Simulation summary

Within DFT (PBEsol), the (100) surface of NiAl2 (space group I4/mmm) (10.0 Å film) is found to have a near-Fermi-level density of states (DOS, window half-width ≈ 0.2 eV) of 0.571 states/eV per atom. the (110) Sr2RuH6 surface (space group Fm-3m, #225) (10.6 Å thick film) was studied in TM, where its ionization potential equals 3.86 eV. Within r2SCAN meta-GGA, Li substituting for Cu in NbRh2Cu (space group P4/mmm) (1 in 8) is found to have a near-Fermi-level density of states (DOS, window half-width ≈ 0.4 eV) of 0.290 states/eV per atom. Within r2SCAN+rVV10, TaV3O10 (space group P-4m2, #115) is found to have a heat of formation of -2.56 eV atom⁻¹. The neutral copper interstitial in CaSe2O5 (space group C2/c, #15) (supercell size: 32 atoms) was studied in DFT (PBEsol), where its cell spin magnetic moment equals 1 Bohr magnetons. Within DFT-LDA, the neutral lithium interstitial in Sc3Cd2InO8 (space group Cm, #8) (relative to the pure elements, supercell of 28 atoms) (remark: doubtful: it includes the strain energy of another functional's geometry) is found to have a defect formation enthalpy ΔHf of -0.88 eV. Within r2SCAN meta-GGA, Sr2Ir2InSi (space group P4mm, #99) is found to have a near-Fermi-level density of states (DOS, window half-width ≈ 0.4 eV) of 0.439 states/eV per atom. A neutral rhodium vacancy in RhPt3Al4 (space group R3, #146) (supercell size: 32 atoms) was studied in r2SCAN meta-GGA, where its near-Fermi-level density of states (DOS, window half-width ≈ 0.4 eV) equals 0.358 states/eV per atom. A neutral In-on-La antisite in LaInO (space group P4/nmm) (24-atom cell) was studied in DFT (PBEsol), where its near-Fermi-level density of states (DOS, window half-width ≈ 0.4 eV) equals 0.392 states/eV per atom. A neutral calcium vacancy in Ca2Pt3AlGe4 (space group P-4m2, #115) (supercell size: 30 atoms) was studied in r2SCAN+SOC, where its near-Fermi-level density of states (DOS, window half-width ≈ 0.4 eV) equals 0.429 states/eV per atom. Substitutional selenium on the arsenic site (site 4 of 4) in In2Ga3AlAs6 (space group Pmm2, #25) (1-in-12 replacement) was studied in BEEF-vdW (remark: doubtful: it includes the strain energy of another functional's geometry), where its substitution energy equals -0.13 eV. Hf2CuGe (space group P21/m, #11) was studied in r2SCAN meta-GGA, where its near-Fermi-level density of states (DOS, window half-width ≈ 0.2 eV) equals 0.700 states/eV per atom, its Hill-averaged shear modulus GH equals 75.11 GPa, its isotropic Young's modulus in the Voigt–Reuss–Hill (VRH) scheme equals 192.5 GPa, its νH equals 0.281, its longitudinal wave speed cL in a polycrystal equals 4.611 km s⁻¹ and its polycrystalline transverse sound velocity equals 2.544 km s⁻¹. Within DFT (PBEsol), the (100) surface of Zr5MnSb2 (space group I4/mcm) (11.0 Å film) is found to have a net spin moment of 0.07 Bohr magnetons per atom. In2STe2 (space group Imm2, #44) was studied in HSE12, where its computed smallest direct gap equals 2.158 eV. the (10-10) Pd6InBi2 surface (space group P-62m, #189) (13.0 Å thick film) was studied in DFT (PBEsol), where its workfunction equals 4.43 eV. Co2Pt3 (space group I4/mmm) was studied in MACE-MPA-0 (machine-learned potential) (remark: without LO-TO splitting), where its highest Γ-point phonon frequency equals 224 cm^-1. Pb3CdS4 (space group Imm2) was studied in r2SCAN+rVV10, where its hole conductivity effective mass (directional harmonic mean) equals 0.244 m0. Within MGGAC, Sc4SnGeO4 (space group Cmmm, #65) is found to have a near-Fermi-level density of states (DOS, window half-width ≈ 0.4 eV) of 0.144 states/eV per atom. Within BEEF-vdW, the (010) Hf6CoPd2 surface (space group Amm2, #38) (6.9 Å thick film) (remark: doubtful: it includes the strain energy of another functional's geometry) is found to have an E_surf of 1.57 J m-2. Within HSE06 hybrid DFT, the (100) Pd2InSb surface (space group P21/c, #14) (7.9 Å thick film) (remark: doubtful: it includes the strain energy of another functional's geometry) is found to have an E_surf of 1.09 J m-2. ordered Hf0.2Ti0.8C (space group I4/mmm, #139) was studied in PET-MAD-S 1.6 (machine-learned potential), where its V/N equals 10.7 A^3/atom. Within r2SCAN+rVV10, L10 MnAl is found to have a near-Fermi-level density of states (DOS, window half-width ≈ 0.4 eV) of 0.516 states/eV per atom, a spin polarization ratio near the Fermi energy of -40.39 % and a largest local magnetic moment (spin contribution) of 2.771 Bohr magnetons. Measurements on MnAl (τ, P4/mmm) find an ordered moment of 1.94 μB (for Mn). Within r2SCAN meta-GGA, substitutional cadmium on the gallium site (site 1 of 5) in InGa5P2As4 (space group Pmm2, #25) (1-in-10 replacement) is found to have a substitution energy of 1.35 eV. Rb2CuAuCl6 (space group I4/mmm, #139) was studied in DFT (PBEsol) (remark: doubtful: two programs disagree under PBEsol), where its spectral reflectance at 589 nm equals 15.40 % and its Im(ñ) at 589 nm equals 0.905.